Simulation summary

At the PET-OMat-S (machine-learned potential) level, SnGe3Se2Te2 (space group Cm) (remark: without LO-TO splitting) shows a highest-frequency Γ mode without LO–TO splitting of 179 1/cm.
At the PET-OMAD-S (machine-learned potential) level, Ga₆AlAsSb₆ (space group Imm2) (-0.5% uniaxial strain along [100]) (remark: without LO-TO splitting) shows a highest-frequency Γ mode without LO–TO splitting of 321 1/cm.
At the HSE12s level, ScGe₂ (space group Cmcm) (+1% biaxial strain in the (001) plane) (remark: without LO-TO splitting) shows a highest-frequency Γ mode without LO–TO splitting of 276 1/cm.
At the DFT-r2SCAN level, SnSiGe₂ (space group Pm) (+2% uniaxial strain along [010]) (remark: without LO-TO splitting) shows a highest-frequency Γ mode without LO–TO splitting of 381 1/cm.
At the MACE-MPA-0 (machine-learned potential) level, Li2Tl2STe3 (space group C2) (remark: without LO-TO splitting) shows a highest-frequency Γ mode without LO–TO splitting of 343 1/cm.
At the DFT-r2SCAN level, ZrTiPd (space group P4/nmm) (-0.8% biaxial strain in the (001) plane) (remark: without LO-TO splitting) shows a highest-frequency Γ mode without LO–TO splitting of 296 1/cm.
At the r2SCAN+rVV10 level, Sn₂As₂Te₅ (space group P3̄m1) (remark: without LO-TO splitting) shows a highest-frequency Γ mode without LO–TO splitting of 181 1/cm.
At the DFT-PBEsol level, Mg₄NiRh (space group Cmmm) (remark: without LO-TO splitting) shows a highest-frequency Γ mode without LO–TO splitting of 313 1/cm.
According to DFT-PBEsol, AlB₃P₂Bi₂ (space group Cmm2) (remark: without LO-TO splitting) has a highest-frequency Γ mode without LO–TO splitting of 704 1/cm.
At the PET-OMAD-S (machine-learned potential) level, WAlO4 (space group Cmmm) (+2% biaxial strain in the (001) plane) (remark: without LO-TO splitting) shows a highest-frequency Γ mode without LO–TO splitting of 817 1/cm.
At the DFT-PBEsol level, NaNbF₆ (space group Fm3̄m) (on the lattice of InNbF6) (remark: without LO-TO splitting) shows a highest-frequency Γ mode without LO–TO splitting of 639 1/cm.
At the CHGNet 0.3.0 (machine-learned potential) level, TiO (space group P6̄m2) (remark: without LO-TO splitting) shows a highest-frequency Γ mode without LO–TO splitting of 304 1/cm.
At the DFT-r2SCAN level, CsCl-type LiPd (space group Pm-3m) (+3% biaxial strain in the (111) plane, other dimensions held) (remark: without LO-TO splitting) shows a highest-frequency Γ mode without LO–TO splitting of 369 1/cm.
At the DFT (LDA) level, rock-salt PbSe (space group Fm3̄m) (+1.8% shear strain between [001] and [110]) (remark: without LO-TO splitting) shows a highest-frequency Γ mode without LO–TO splitting of 46 1/cm. When unstrained PbSe (Fm-3m) is measured, the zone-centre TO phonon is 44 cm⁻¹ (300 K).
At the PET-OMat-S+D3(BJ) (machine-learned potential) level, SiF₄ (space group I4̄3m) (at 4 GPa) (remark: without LO-TO splitting) shows a highest-frequency Γ mode without LO–TO splitting of 946 1/cm.
At the DFT-HSE06 level, 1T-PdTe₂ (+2% uniaxial strain along [11-20], other dimensions held) (remark: without LO-TO splitting) shows a highest-frequency Γ mode without LO–TO splitting of 184 1/cm.
At the r2SCAN+D3(BJ) level, PtNO₂F₆ (space group Cmmm) (at 3 GPa) (remark: without LO-TO splitting) shows a highest-frequency Γ mode without LO–TO splitting of 2453 1/cm.
At the DFT-PBEsol level, NiCuIn₄ (space group P4/mmm) (remark: without LO-TO splitting) shows a highest-frequency Γ mode without LO–TO splitting of 192 1/cm.
At the DFT-r2SCAN level, Rh3Zn2Sb (space group P-3m1) (+3% uniaxial strain along [11-20]) (remark: without LO-TO splitting) shows a highest-frequency Γ mode without LO–TO splitting of 208 1/cm.
According to DFT-r2SCAN, In₃Al₄P₄As₃ (space group R3m) (at 3 GPa) (remark: without LO-TO splitting) has a highest-frequency Γ mode without LO–TO splitting of 472 1/cm.
According to DFT-r2SCAN, TaNbPt₄Al₆ (space group I4/mmm) (remark: without LO-TO splitting) has a highest-frequency Γ mode without LO–TO splitting of 345 1/cm.
According to DFT-PBEsol, Lu (space group P63/mmc) (+2% biaxial strain in the (11-20) plane) (remark: without LO-TO splitting) has a highest-frequency Γ mode without LO–TO splitting of 117 1/cm.
At the r2SCAN+rVV10 level, CdHgSeTe (space group P6̄m2) (remark: without LO-TO splitting) shows a highest-frequency Γ mode without LO–TO splitting of 156 1/cm.
According to DFT-HSE06, Tl₂AsF₅ (space group I4mm) (remark: without LO-TO splitting) has a highest-frequency Γ mode without LO–TO splitting of 622 1/cm.
According to DFT-PBEsol, Fe2Co3Ge (space group P-3m1) (remark: without LO-TO splitting) has a highest-frequency Γ mode without LO–TO splitting of 268 1/cm.
According to DFT-r2SCAN, Hf₂AlSi₂ (space group Immm) (+0.8% biaxial strain in the (010) plane) (remark: without LO-TO splitting) has a highest-frequency Γ mode without LO–TO splitting of 457 1/cm.
According to DFT-PBEsol, MgAg2Cu (space group I4/mmm) (remark: without LO-TO splitting) has a highest-frequency Γ mode without LO–TO splitting of 271 1/cm.
At the MACE-MPA-0+D3(BJ) (machine-learned potential) level, Y₂ScGaN₄ (space group Pmmm) (remark: without LO-TO splitting) shows a highest-frequency Γ mode without LO–TO splitting of 620 1/cm.
At the PET-OMat-S (machine-learned potential) level, BaSrCa2Li (space group P4/mmm) (remark: without LO-TO splitting) shows a highest-frequency Γ mode without LO–TO splitting of 307 1/cm.
According to SG4, rhombohedral LaAlO₃ (-4.5% biaxial strain in the (0001) plane) (remark: without LO-TO splitting) has a highest-frequency Γ mode without LO–TO splitting of 791 1/cm.
According to DFT-PBEsol, SnGe3Si6 (space group R3m) (remark: without LO-TO splitting) has a highest-frequency Γ mode without LO–TO splitting of 470 1/cm.
According to GFN1-xTB (tight binding), In4P3As (space group P3m1) (remark: without LO-TO splitting) has a highest-frequency Γ mode without LO–TO splitting of 346 1/cm.